Simulation summary

Nb6RhZn (space group I4/mmm); DFT (r2SCAN); σ_abs/V for a small spherical nanoparticle in water at λ = 400–700 nm: 11 μm²/μm³; σ_abs/V for a small spherical nanoparticle in water at λ = 700–1350 nm: 3.7 μm²/μm³
Sr9Tl4H (space group I4/m); DFT (r2SCAN); σ_abs/V for a small spherical nanoparticle in water at λ = 400–700 nm: 30 μm²/μm³; σ_abs/V for a small spherical nanoparticle in water at λ = 700–1350 nm: 6.9 μm²/μm³
Ca2ZnAl (space group Fm-3m); DFT (r2SCAN); σ_abs/V for a small spherical nanoparticle in water at λ = 400–700 nm: 22 μm²/μm³; σ_abs/V for a small spherical nanoparticle in water at λ = 700–1350 nm: 9.7 μm²/μm³
TiNbMo6 (space group Amm2); DFT (r2SCAN); σ_abs/V for a small spherical nanoparticle in water at λ = 400–700 nm: 11 μm²/μm³; σ_abs/V for a small spherical nanoparticle in water at λ = 700–1350 nm: 3.6 μm²/μm³
MgNi2H3 (space group Cmce); DFT (r2SCAN); σ_abs/V for a small spherical nanoparticle in water at λ = 400–700 nm: 13 μm²/μm³; σ_abs/V for a small spherical nanoparticle in water at λ = 700–1350 nm: 14 μm²/μm³
Zr2AuGa2 (space group P4/mbm); DFT (r2SCAN); σ_abs/V for a small spherical nanoparticle in water at λ = 400–700 nm: 12 μm²/μm³; σ_abs/V for a small spherical nanoparticle in water at λ = 700–1350 nm: 4.6 μm²/μm³
CaSbTe2 (space group P4/mmm); r2SCAN+rVV10; σ_abs/V for a small spherical nanoparticle in water at λ = 400–700 nm: 49 μm²/μm³; σ_abs/V for a small spherical nanoparticle in water at λ = 700–1350 nm: 4.8 μm²/μm³
Mg3In4 (space group Cmmm); DFT (r2SCAN); σ_abs/V for a small spherical nanoparticle in water at λ = 400–700 nm: 6.1 μm²/μm³; σ_abs/V for a small spherical nanoparticle in water at λ = 700–1350 nm: 1.8 μm²/μm³